DFT results

* rhombohedral BiAlO3, O self-interstitial: r2SCAN, against HSE06's band edges defect's donor level, below the conduction-band bottom 3.19 eV, defect's acceptor level, above the valence-band top 2.60 eV, defect's deepest level, from the nearer band edge 1.54 eV
* InBF4(1 0 0) (Pnma, no. 62): r2SCAN+rVV10 (remark: perhaps lowered by a distortion) surface energy 0.20 J/m2